the (10-11) AlCu2Co2 surface [R-3m] (4.4 Å film) was studied in PBEsol+DMFT, where its largest persistent d-electron local moment in the paramagnet equals 1.048 Bohr magnetons, its maximum short-time (τ = 0) d-shell moment equals 1.630 Bohr magnetons and its quasiparticle mass enhancement equals 2.374.

Within PBEsol, AlGaBAs2P [C2] (remark: doubtful: it relaxed to a cell whose proportions differ from the given one's by over 8%) is found to have a V/N of 18.6 Å³ per atom.

Within r²SCAN, a neutral Zn monovacancy (V_Zn) (site 1 of 3) in Zn5Pt6Zr [C2/m] (36-atom cell) (remark: doubtful) is found to have a D(E) averaged from about 0.4 eV below to about 0.4 eV above E_F of 0.243 states/eV per atom.

A Ga-on-Al substitution (Ga_Al) (next to 3 Al and 5 Au) in Al5Au5Sr2 [Pmmm] (1 in 10) was studied in PET-OMat-S (machine-learned potential), where its ΔE_sub equals 0.23 eV.

Within HSE06, a neutral Si-on-B antisite (9-fold site) in Fe6B2Si [Immm] (36-atom cell) is found to have a D(E) averaged from about 0.4 eV below to about 0.4 eV above E_F of 0.360 states/eV per atom, a near-E_F spin polarization of -34.48 %, a total spin moment m_s of the cell of 58.42 Bohr magnetons and a maximum local spin moment of 2.753 Bohr magnetons.

A neutral Al antisite on the Sb site (Al_Sb) (8-fold site) in AlNb2Sb3 [P-4m2] (24-atom cell, from the pure elements) was studied in r2SCAN+SOC (remark: doubtful: it includes the strain energy of another functional's geometry), where its energy of formation equals 0.01 eV.

Within PET-OMAD-S (machine-learned potential), ZrMo2Se4Te2 [Cm] (remark: doubtful: it includes the strain energy of another functional's geometry) is found to have an E_f of -0.69 eV atom⁻¹.

the (100) CrB-type PtNd surface (5.8 Å film) was studied in PBEsol, where its ⟨d_NN⟩ equals 2.835 Å, its slab thickness between the outermost nuclei equals 3.699 Å and its closest atom–atom distance equals 2.801 Å.

Within PET-OMat-S (machine-learned potential), Au2Pd3Ca [R-3m] is found to have an E_f of -0.39 eV atom⁻¹.

the (11-20) Cu5Ni surface [P-3m1] (3.8 Å film) was studied in r²SCAN (remark: doubtful), where its D(E) averaged from about 0.2 eV below to about 0.2 eV above E_F equals 0.460 states/eV per atom.

the (100) Ga5NP4 surface [Imm2] (3.7 Å film) was studied in HSE06@PBE, where its computed direct band gap equals 3.018 eV.

Within LDA, a neutral Co vacancy in TiCoSn [P63/mmc] (36-atom cell) is found to have a D(E) averaged from about 0.4 eV below to about 0.4 eV above E_F of 0.933 states/eV per atom.

Within LDA, BeMgGe2P4 [C2] is found to have a ΔH_mix relative to MgGeP2 (I-42d) and BeGeP2 (I-42d) of 44.92 meV per atom.

Within MGGAC, LaH2I [R-3m] is found to have a hole effective mass (harmonic mean over directions) of 1.778 m_e.

Within r²SCAN, BaNiCu2 [R-3m] is found to have a D(E) averaged from about 0.4 eV below to about 0.4 eV above E_F of 0.597 states/eV per atom.

Nb2PdSe6 [C2/m] was studied in r²SCAN, where its D(E) averaged from about 0.4 eV below to about 0.4 eV above E_F equals 0.187 states/eV per atom.

the (110) magnesium germanium nitride surface [I-42d] (5.0 Å film) was studied in LDA, where its electron affinity χ equals 3.80 eV.

Au substituting for Ti in B11 TiAg [P4/nmm] (1 in 16) was studied in LDA, where its D(E) averaged from about 0.4 eV below to about 0.4 eV above E_F equals 0.702 states/eV per atom.

YSc6InN8 [C2/m] was studied in HSE06, where its computed largest spacing between adjacent energy levels near the Fermi level equals 1.425 eV and its computed energy gap between occupied and unoccupied states equals 1.425 eV.

A neutral N monovacancy (V_N) (next to 3 Mg and 3 Ta) in Ta3Mg5N8 [R-3m] (32-atom cell, from the pure elements) was studied in PET-OMat-S (machine-learned potential), where its energy of formation equals 3.82 eV.

ordered HfS1.25Te0.75 [Pm] was studied in SCAN+rVV10, where its D(E) averaged from about 0.4 eV below to about 0.4 eV above E_F equals 0.130 states/eV per atom.

ordered Zr0.25Ti0.75Pd3 [P4/mmm] was studied in r2SCAN+SOC, where its D(E) averaged from about 0.4 eV below to about 0.4 eV above E_F equals 0.764 states/eV per atom.

Within SG4, Hf3S4Te2 [C2/m] (remark: doubtful: it includes the strain energy of another functional's geometry) is found to have an E_f of -1.29 eV atom⁻¹.

Within PBEsol, Ni7Ge2Si [I4/mmm] is found to have a c33 of 229.1 GPa, a c44 of 94.57 GPa, a Poisson's ratio (Hill) of 0.344, a longitudinal sound velocity v_l (polycrystalline) of 5.853 km s⁻¹, an aggregate shear-wave velocity V_S of 2.855 km s⁻¹ and an elastic Debye temperature θ_D of 417.6 K.